Calculated properties

compound & space group & case & theory & remark & result \\
\hline
an O vacancy with added H near the interface of amorphous La2O3 on amorphous SiO2 & - & 3.1 Å into the amorphous La2O3 from interface 1 & DFT (r2SCAN) & one site in one model; a metastable level in HSE06; the glass itself may hold the carrier; the passivant doesn't stay bonded at the defect; includes a wider rearrangement of the stack; its depth differs with its charge; the same calculation in HSE06 missed its lab check & transition level above valence band of amorphous La2O3 (+3/+2) 3.19 eV \\
RuO4 adsorbed on H-terminated Si(110), with one H on each top Si atom & - & molecular adsorption, coverage 0.80 nm⁻² & ωB97M-V//r2SCAN+rVV10 & not checked against measurements; at best metastable, as a reacted form is lower in r2SCAN+rVV10; a bond of the surface opens & adsorption energy (negative if bound) -4.11 eV \\
individual Re adatom on the bare Ta-terminated (0001) face of θ-phase TaN & - & - & rev-vdW-DF2 & - & distance to the nearest Ta atom (at its lowest site) 2.51 Å; height above the clean surface's outermost atom (at its lowest site) 1.87 Å; Bader charge (at its lowest site) -0.77 e; magnitude of its Hirshfeld spin moment (at its lowest site) 0.00 μB \\
CH3CH(CH3)OH(ads) → CH3CH(CH2)OH(ads) + H(ads) on Me-amd-precovered (2.5 nm⁻²) Ir(111) & - & 1.61 nm² cell, Me-amd: N,N'-dimethylacetamidinate & r2SCAN+rVV10//rev-vdW-DF2 & the same calculation in rev-vdW-DF2 missed its lab check on clean surfaces' barriers & activation barrier from the adsorbed reactant 0.96 eV \\
HfSiO4 & I41/amd & vanadium (V, which isn't a vacancy) on Hf's site, charge -1, spin 1, about Cs symmetry, nucleus: Hf with 8 O at 2.10 to 2.29 Å, 3.52 Å from the atom with the most spin & r2SCAN on HSE06 geometries & hardly checked against measurements for such a metal; the isotropic part lacks core polarization & isotropic ¹⁷⁷Hf hyperfine coupling a 3.10 MHz; axial ¹⁷⁷Hf hyperfine coupling b (A∥ = a + 2b) 0.20 MHz \\
C & No. 227 & Mg–H complex (Mg_C–H_i), charge +1, spin 1, about C3v symmetry, nucleus: C with 4 C at 1.52 to 1.55 Å, 2.28 Å from the atom with the most spin, mean of 6 alike & r2SCAN on HSE06 geometries & in a test radical the isotropic part was over 25% off the all-electron value & isotropic ¹³C hyperfine coupling a 14.4 MHz; axial ¹³C hyperfine coupling b (A∥ = a + 2b) 2.86 MHz \\
non-crystalline In-Zn oxide of metal composition In:Zn = 1:2 & - & O atom (bonded to 4 Zn; 3.65 Å from the defect) at an O vacancy with one H 3.9 Å away (charge -1; as H on metal; the missing O was bonded to 1 In and 3 Zn; the metals nearest to the vacant site are In at 1.7 Å, Zn at 1.8 Å, In at 2.4 Å, In at 2.5 Å and Zn at 3.2 Å) & LAK on r2SCAN geometries & such values missed their lab check; a learned potential made the glass; it may ionize in a larger cell; metals trap two of the electrons, and in HSE06 such forms are almost never as stable as charge +1; includes a lasting rearrangement of the glass & quadrupole coupling C_Q of ¹⁷O 1.41 MHz \\
Zn_1 on clean InAs(110) & - & - & transition-state theory on PBEsol with r2SCAN+rVV10's prefactor & the same calculation in r2SCAN+rVV10 missed its lab check on barriers & rate per path of hopping in the easiest direction (25 °C) 460000 s⁻¹; rate per path of hopping in the easiest direction (100 °C) 1.1e+07 s⁻¹; rate per path of hopping in the easiest direction (250 °C) 4.2e+08 s⁻¹; rate per path of hopping in the easiest direction (400 °C) 3.1e+09 s⁻¹ \\
β-Ga2O3 & No. 12 & Li–H complex (Li_Ga–H_i), Ga site in a shell of 4 O, mean radius 1.84 Å, charge states +1 and 0 with net moments of 2 μB and 1 μB respectively & HISS & the host also self-traps holes; from an extrapolated curve; such barriers missed their lab check, and real ones can be far lower & classical capture barrier from the configuration-coordinate curves (hole capture at charge 0) 0.02 eV \\
YAl3 & No. 194 & Cl–vacancy complex (Cl_i–v_Y) & DFT (r2SCAN) & another form may be the real one & relaxation volume (288-site supercell) 4.4 Å³; distance from the defect atom to the nearest Al atom 2.40 Å; distance from the Cl defect atom to the center of the vacant site 1.62 Å; Bader charge of the Cl defect atom -1.12 e \\
O vacancy with added F near the amorphous Al2O3/amorphous SiO2 interface & - & a-Al2O3 side of interface 1, d = 2.1 Å & DFT (r2SCAN) & one site in one model; not checked against measurements & binding energy (positive if bound) relative to a free F atom (charge +1 before and after) 7.41 eV; binding energy (positive if bound) relative to a free F atom (charge 0 before and after) 5.79 eV \\
added Re atom in a-Ni55W45 & - & initial guess: largest voids, structure relaxed, mean across sites & DFT (r2SCAN) & not checked against measurements; a learned potential made the glass; other atoms move most in some hops & solution energy at the easiest hop's saddle (against bulk Re) 2.81 eV \\
β-Si3N4 & No. 176 & B at an interstitial site & DD-RSH-CAM & the guest may have taken a host atom's site & distance from the B atom to its nearest neighbour, N (charge -3) 1.72 Å \\
the reactant complex of the gas-phase protolysis MoHCp(CO)3 + HCOOH → Mo(HCOO)Cp(CO)3 + H2 & - & singlet & ωB97X-D3(BJ) & - & H-H distance (bond that the reaction forms) 1.79 Å; H-H Mayer bond order (bond that the reaction forms) 0.05 \\
non-polar orthorhombic HfO2 (space group Pbcn) doped with 6.25 cat.% Sn & - & epitaxial constraint: polar phase (001), biaxial strain -2%, orientation of lowest energy for this phase, 1 SQS, Hf30Sn2O64 & HSE06 on r2SCAN+rVV10 geometries & not checked against measurements & energy relative to the polar Pca21 film -72.2 meV per formula unit \\
aqueous cleavage of the Ge-Ge bond of GeH-Ge at a corner of a ten-atom cage cut from germanium and capped with H, as on a (111) face (a cluster model of germanium) by F⁻ & - & direct reaction in 1 M etchant without forming an adduct, 3 extra explicit solvent waters & LC-ωPBE-D3(BJ)/SMD//B3LYP-D4 & this method missed its lab check; no saddle was found, so a constrained structure stands in for it & Gibbs energy of the first transition state relative to the separated reactants (Ge-F forms and Ge-Ge breaks, 25 °C) 176.7 kJ/mol \\
hydroxylated m-ZrO2(-111) at a bridging OH coverage of 4.5 nm⁻² & - & surface Zr atom (bonded to 7 O and H; 1.2 Å below the adsorbate-free surface's top heavy atom) beside intact adsorbed SiH2(NEt2)2, adsorbate coverage of 0.75 per nm² & r2SCAN ΔSCF on r2SCAN+rVV10 geometries & its lab check passed, but had no case like this; a bond of the surface opens; less sure for a transition metal in a compound & core-level Zr 3d5/2 binding-energy shift (relative to the substrate's own line) 0.24 eV; initial-state part of the Zr 3d5/2 shift (relative to the substrate's own line) 0.26 eV; final-state (screening) part of the Zr 3d5/2 shift (relative to the substrate's own line) -0.02 eV \\
OH-terminated amorphous Ta2O5 (4.7 OH nm⁻²) & - & Cl atom (bonded to Mo; accepting an H bond from O; Cl-Mo 2.36 Å) of intact adsorbed MoO2Cl2, adsorbate coverage of 0.79 per nm² & r2SCAN ΔSCF on r2SCAN+rVV10 geometries & not checked against measurements; one small patch, and a learned potential made the glass; the surface is metastable, as it has a lower form & core-level Cl 2p3/2 binding-energy shift (relative to Cl bonded to Mo in gaseous MoO2Cl2) -3.18 eV; initial-state part of the Cl 2p3/2 shift (relative to Cl bonded to Mo in gaseous MoO2Cl2) -1.85 eV; final-state (screening) part of the Cl 2p3/2 shift (relative to Cl bonded to Mo in gaseous MoO2Cl2) -1.33 eV \\
TiSi & No. 62 & freestanding 1.02-nm-diameter nanowire oriented along the [010] direction, wire stoichiometry Ti10Si10, 20 atoms in the 1D unit cell, temperature 300 K, axial current flow & DFT (r2SCAN) & not checked against measurements; magnetic here, unlike the bulk, perhaps spuriously; another spin state competes & ballistic conductance 2.15 G₀; ballistic conductance per cross-sectional area 0.205 ×10¹⁵ S/m²; ratio to the bulk's ballistic conductance per area 0.814; ratio to the bulk's conductivity (at the same constant relaxation time) 0.624; share of the ballistic conductance in the majority spin channel 54 % \\
5L MoS2 (AbA BcB CbC BaB AbA) & - & site letters run upward through the stack, cations lowercase and anions uppercase & optB86b-vdW & not checked against measurements; this method probably binds layers somewhat too strongly & interlayer binding energy (per interface) 25.29 meV/Å² \\
precursor complex in the gas-phase ligand metathesis of MoHCl3 with AlH3 giving MoH2Cl2 and AlH2Cl & - & multiplicity = 3 & PBE0-D3(BJ)//ωB97X-D3(BJ) & not checked against measurements & enthalpy at 298 K relative to the separated reactants -101.9 kJ/mol \\
α-quartz SiO2 & - & Zr–O complex (Zr_Si–O_i), overall spin moment 1 μB when the defect charge is +1, 0 μB when it is 0 & HISS & it has rearranged away from the named sites; one vibration describes it poorly; such values missed their lab check & Huang Rhys factor (charge +1, from the geometry of charge 0) 75; effective phonon energy (charge +1, along the +1/0 configuration coordinate) 25 meV; Huang Rhys factor (charge 0, from the geometry of charge +1) 110; effective phonon energy (charge 0, along the +1/0 configuration coordinate) 26 meV; emission width at 0 K (electron capture at charge +1) 0.51 eV \\
SiF2(CH3)2 + HF → SiF3CH3 + CH4 (gas-phase protonolysis) & - & - & ωB97X-D3(BJ) & - & reaction entropy at 298 K and 1 bar -9.3 J/(mol K); zero-point contribution to the reaction enthalpy 4.6 kJ/mol \\
amorphous In-Ga-Zn oxide (In:Ga:Zn = 2:1:3) & - & O atom (neighbours Zn at 1.93 Å (which has 4 O), Zn at 1.95 Å (4 O), Zn at 2.00 Å (4 O), In at 2.22 Å (5 O)), defect-free, quenched sample 5, 1 eV broadening, energy scale calibrated to ZnO's measured peak & r2SCAN with a full core hole & not checked against measurements; a learned potential made the glass & peak cross-section of the O K-edge absorption (1st of 3 peaks) 0.90 Mb; peak cross-section of the O K-edge absorption (2nd of 3 peaks) 0.90 Mb; peak cross-section of the O K-edge absorption (3rd of 3 peaks) 0.66 Mb \\
GaAs(110) surface without adsorbates & - & reaction MeOH → OMe* + H* (dissociative adsorption), 1.35 nm² surface cell & transition-state theory on r2SCAN+rVV10 & this method missed its lab check on barriers & log10 of the rate of crossing the barrier in s⁻¹ (from the gas at 1 Torr, per free site, 200 °C) -2.5; log10 of the rate of crossing the barrier in s⁻¹ (from the gas at 1 Torr, per free site, 300 °C) -1.8; log10 of the rate of crossing the barrier in s⁻¹ (from the gas at 1 Torr, per free site, 400 °C) -1.2; log10 of the rate constant of crossing the barrier in s⁻¹ (from the adsorbed state, 100 °C) -5.3; log10 of the rate constant of crossing the barrier in s⁻¹ (from the adsorbed state, 200 °C) -1.5; log10 of the rate constant of crossing the barrier in s⁻¹ (from the adsorbed state, 300 °C) 1.0 \\
MgAl2O4 (amorphous) & - & one triplet O2 molecule, min.-energy site, 1 cell, d(center–nearest atom) = 1.63 Å in pristine glass, min. contact d(O···Mg) = 2.37 Å & r2SCAN+rVV10 & not checked against measurements; a learned potential made the glass; bonds of the glass change; the search can miss sites where the gas takes an electron or reacts & solution energy (from the free gas, negative if bound) 0.63 eV; zero-point correction to the solution energy 0.04 eV \\
ZrSi2 & No. 63 & Au diffusion by exchange with a vacancy, on Zr's site, paired with a Zr vacancy, axes c < a < b & DFT (r2SCAN) & not checked against measurements & solute-vacancy binding energy (positive if they attract) 0.08 eV \\
amorphous multicomponent oxide with In, Ga and Zn cations in a mole ratio of 1:3:2 & - & O atom (bonded to 1 In, 1 Ga and 1 Zn; 3.25 Å from the defect) at an O vacancy (charge +2; the missing O was bonded to 2 Ga; nearest metals Ga at 1.6 Å, Ga at 2.7 Å, Zn at 2.8 Å, Ga at 3.1 Å and In at 3.5 Å) & DFT (r2SCAN) & not checked against measurements; a learned potential made the glass; includes a lasting rearrangement of the glass; without the cell's charged background, about 0.2 eV higher per unit of positive charge; with the core hole its sign may differ & initial-state O 1s binding-energy shift (relative to its element's mean in the defect-free film) -0.39 eV; initial-state O 1s binding-energy shift (relative to the same atom without the defect) -0.33 eV \\
CuCl(110) slab & - & reaction Cu(py)* + pyridine(g) → Cu(py)2* (py = pyridine) at a top Cu atom (originally bonded to 3 Cl), 1.60 nm² surface cell & HSE06-D3(BJ)//r2SCAN+rVV10 & not checked against measurements; the whole slab distorted, so it may not be the real surface & reaction energy of the ligand's uptake -0.60 eV \\
ZrHfO4 & No. 7 & Zn-on-Hf substitution, overall spin moment 1 μB when the defect charge is -1, 0 μB when it is -2 & HISS & one charge is never the lowest (negative U); such values missed their lab check & relaxation energy (charge -1, from the geometry of charge -2) 1.47 eV; Huang Rhys factor (charge -1, from the geometry of charge -2) 43; effective phonon energy (charge -1, along the -1/-2 configuration coordinate) 30 meV; relaxation energy (charge -2, from the geometry of charge -1) 1.55 eV; Huang Rhys factor (charge -2, from the geometry of charge -1) 41; effective phonon energy (charge -2, along the -1/-2 configuration coordinate) 34 meV \\
the gas-phase dissociative ionization e⁻ + SiCl3(OtBu) → SiCl2(OtBu)⁺ + Cl + 2 e⁻ & - & - & CCSD(T)//ωB97X-D3(BJ) & not checked against measurements & thermochemical threshold energy at 0 K 11.73 eV \\
B1 MgO & - & Al–vacancy complex (Al_Mg–v_Mg), charge +1, spin 1, about C2v symmetry, nucleus: O with 6 Mg at 2.08 to 2.16 Å, 2.93 Å from the atom with the most spin, mean of 4 alike & r2SCAN on HSE06 geometries & in a test radical the isotropic part was over 25% off the all-electron value & isotropic ¹⁷O hyperfine coupling a -2.06 MHz; axial ¹⁷O hyperfine coupling b (A∥ = a + 2b) -3.20 MHz \\